DFT results

Ta4GeP3 [C2]
functional: MACE-MPA-0 (machine-learned potential)
ΔEf: -0.66 eV/atom

TiAg2 [P6/mmm]
functional: hybrid DFT (HSE06)
remark: doubtful: it includes the strain energy of another functional's geometry
ΔEf: 0.18 eV/atom

Ni2CoAl3 [No. 123]
functional: DFT-PBEsol
ΔEf: -0.65 eV/atom

Ti2NbCo6Ga3 [Immm]
functional: DFT (LDA)
remark: doubtful: it includes the strain energy of another functional's geometry
ΔEf: -0.51 eV/atom

ordered In0.625Ga0.375N [No. 8]
functional: DFT (r2SCAN)
ΔEf: -0.25 eV/atom

GaAlS5 [No. 82]
functional: DFT-PBEsol
ΔEf: -0.53 eV/atom

CuAuZn2 [No. 123]
functional: DFT (r2SCAN)
ΔEf: -0.16 eV/atom

Zn3BeTeS3 [No. 8]
functional: DFT-PBEsol
ΔEf: -0.72 eV/atom

Ag2CdSiS2Se2 [Fmm2]
functional: hybrid DFT (HSE06)
ΔEf: -0.52 eV/atom

PbGa2Mg4Ba [No. 123]
functional: DFT-PBEsol
ΔEf: -0.27 eV/atom

SnAuAgO2 [No. 15]
functional: LAK
remark: doubtful: it includes the strain energy of another functional's geometry
ΔEf: -0.78 eV/atom

Ti2Hf2O [No. 164]
functional: WC
remark: doubtful: it includes the strain energy of another functional's geometry
ΔEf: -0.98 eV/atom

Al4GaN2As3 [No. 160]
functional: DFT-PBEsol
ΔEf: -0.37 eV/atom

Hg2AuBSe2S2 [No. 31]
functional: SevenNet-l3i5 (machine-learned potential)
remark: doubtful: it relaxed to a cell whose proportions differ from the given one's by over 8%
ΔEf: -0.11 eV/atom

Al3GaN2P2 [No. 35]
functional: MACE-MPA-0 (machine-learned potential)
ΔEf: -0.69 eV/atom

SnCeMg [No. 139]
functional: WC
ΔEf: -0.48 eV/atom

CdBe3SeTe3 [No. 160]
functional: r2SCAN+rVV10
ΔEf: -0.47 eV/atom

NaBC [No. 187]
functional: PET-OMAD-S (machine-learned potential)
ΔEf: -0.02 eV/atom

Zr2HfY [No. 65]
functional: BLYP
remark: doubtful: it includes the strain energy of another functional's geometry
ΔEf: 0.17 eV/atom

IrCo5Sc2B4 [No. 65]
functional: DFT (r2SCAN)
ΔEf: -0.51 eV/atom

BAlIn2N3P [No. 38]
functional: PBEsol+D3(BJ)
remark: doubtful: it includes the strain energy of another functional's geometry
ΔEf: -0.36 eV/atom

SnAu4In3 [No. 229]
functional: PET-OMat-S (machine-learned potential)
ΔEf: -0.10 eV/atom

Ag2FePd3 [No. 123]
functional: hybrid DFT (HSE06)
ΔEf: -0.24 eV/atom

MoTa3Si2 [No. 65]
functional: hybrid DFT (HSE06)
ΔEf: -0.29 eV/atom